We ran SevenNet-l3i5 (machine-learned potential) on V₂HgCdO₇ (C2, no. 5) and found that its isotropic shear modulus μ (Hill approximation) is 17.43 GPa, its VRH Young's modulus is 48.40 GPa, its Poisson's ratio (Voigt–Reuss–Hill average) is 0.388, its longitudinal sound velocity vl (polycrystalline) is 4.283 km s⁻¹, its transverse sound velocity vt of the polycrystalline aggregate is 1.831 km s⁻¹ and its θD^el is 248.2 K.